First-principles data

We ran PBEsol on Mo3RuCN (Imm2) (-1% uniaxial strain along [100]) (remark: doubtful: the average over energy may be far from the value at the Fermi level itself, and can even change the other way) and found that its density of states within about 0.2 eV of the Fermi level is 0.647 states/eV per atom. When tetragonal LiGaTe2 (lithium gallium telluride) (I4/mcm, tetragonal) is calculated with vdW-DF-cx, the density of states within about 0.2 eV of the Fermi level is 0.094 states/eV per atom. We ran AM05 on alpha-lithium nitride (+1% biaxial strain parallel to (0001)) (remark: doubtful) and found that its mean electronic relative permittivity is 5.948 and its long-wavelength refractive index (mean over directions) is 2.439. Experimentally, unstrained Li3N (P6/mmm) has a refractive index of 2.12 (at 589 nm). We ran PBEsol+D3(BJ) on Ga4Se3S (Cm) (+2.25% shear strain between [010] and [100]) and found that its mean electron effective mass is 0.14 electron masses. When trigonal RbAgSiF6 (P312, trigonal) is calculated with r²SCAN, the lowest optical phonon at the zone centre (negative if imaginary) is -33.25 cm⁻¹. When tetragonal Pt2P (I4/mcm, tetragonal) (fixed Ni2P cell) is calculated with HSE06, the calculated band gap is 0.00 eV. We ran PBEsol on hexagonal Pt2Al (P63/mmc, hexagonal) and found that its volume is 14.6 Å³ per atom. We ran rVV10 on B27-titanium monoboride and found that its calculated band gap is 0.00 eV. When it is measured, the band gap is 0 eV (a metal, no gap). We ran r²SCAN on orthorhombic Al2SiO5 (Pnnm, orthorhombic) (at 8 GPa) and found that its longest distance from Al to its first shell of neighbours is 2.007 Å and its change in volume is -4.453 %. We ran r²SCAN on CuGaSi2O6 (R3) and found that its formation energy is -2.20 eV per atom. When cubic CaSiS3 (Pm-3m, cubic) is calculated with GAM, the Poisson's ratio (Hill average) is 0.273, the longitudinal speed of sound in a polycrystal is 6.552 km/s, the transverse speed of sound in a polycrystal is 3.661 km/s and the elastic Debye temperature is 452.2 K. We ran HSE12s on cubic Mg2NiCd (Fm-3m, cubic) and found that its volume is 17.2 Å³ per atom. When cubic Ti3PtO (Pm-3m, cubic) is calculated with AM05, the density of states within about 0.2 eV of the Fermi level is 1.104 states/eV per atom and the largest spin moment on one atom is 0.000 μB. When tetragonal ZrPt2Ni (I4/mmm, tetragonal) is calculated with PET-OMat-S (machine-learned potential), the lowest optical phonon at the zone centre (negative if imaginary) is 100.7 cm⁻¹. When monoclinic BaAs3 (C2/m, monoclinic) (+2% uniaxial strain parallel to [001]) is calculated with LDA, the density of states within about 0.2 eV of the Fermi level is 0.134 states/eV per atom. We ran HSE06 on trigonal Cd2PbSe2Te (P3m1, trigonal) and found that its calculated smallest direct gap is 1.540 eV, its hole mass (harmonic mean over directions) is 0.441 m_e and its median energy of the optical transitions is 4.526 eV. We ran PBEsol on cubic Pt7In (Fm-3m, cubic) (remark: without LO-TO splitting) and found that its highest zone-center phonon frequency is 205 cm⁻¹. When hexagonal Pd2AgCu2In (P-6m2, hexagonal) is calculated with WC, the density of states within about 0.2 eV of the Fermi level is 0.360 states/eV per atom. We ran r2SCAN+D4 on C2H5F6N2Bi (P21/c) (on the lattice of C2H5F6N2Sb) and found that its calculated smallest direct gap is 3.497 eV. When trigonal ordered WSe1.2Te0.8 (P-3m1, trigonal) (fixed Pt5Se6Te4 cell) is calculated with rVV10, the bulk modulus is 43 GPa. We ran PBEsol on trigonal NbWAl10 (P312, trigonal) and found that its elastic constant C33 is 261.8 GPa, its elastic constant C44 is 96.71 GPa, its Poisson's ratio (Hill average) is 0.204, its longitudinal speed of sound in a polycrystal is 7.059 km/s, its transverse speed of sound in a polycrystal is 4.303 km/s and its elastic Debye temperature is 566.7 K. We ran rev-vdW-DF2 on monoclinic SnMoS3Se (C2/m, monoclinic) and found that its volume is 21.2 Å³ per atom. When Mg2Zn6SeSTe6 (Cm) is calculated with SevenNet-l3i5 (machine-learned potential), the shear modulus (Hill average) is 18.43 GPa, the Young's modulus (Hill average) is 48.68 GPa, the Poisson's ratio (Hill average) is 0.320, the longitudinal speed of sound in a polycrystal is 3.814 km/s, the transverse speed of sound in a polycrystal is 1.961 km/s and the elastic Debye temperature is 214.0 K. We ran r²SCAN on cubic MgMnIrPt (F-43m, cubic) (remark: not the ground state) and found that its net magnetic moment is 1.11 μB per atom.